formula & symmetry & case & functional & result \\
\hline
monoclinic hafnium(IV) oxide & P21/c, No. 14 & tin–nitrogen defect pair (Sn_Hf–N_i) & HSE06 & trap level Et − Ev (0/−1) 2.52 eV; trap depth Ec − Et (0/−1) 3.16 eV; trap level Et − Ev (−1/−3) 3.83 eV; trap depth Ec − Et (−1/−3) 1.85 eV \\
SnBeAsP & I212121, No. 24 & beryllium vacancy & HSE06 & trap level Et − Ev (+2/+1) 0.30 eV; trap depth Ec − Et (+2/+1) 1.08 eV; trap level Et − Ev (−1/−2) 0.60 eV; trap depth Ec − Et (−1/−2) 0.78 eV \\
LiNbO3-type zinc tin trioxide & R3c, No. 161 & chlorine at the oxygen position & r2SCAN with HSE06 band edges & trap level Et − Ev (+1/0) 3.13 eV; trap depth Ec − Et (+1/0) 0.01 eV \\
CuSrSeF & P4/nmm, No. 129 & oxygen at the fluorine position & HSE06 & trap level Et − Ev (0/−1) 0.11 eV; trap depth Ec − Et (0/−1) 2.38 eV \\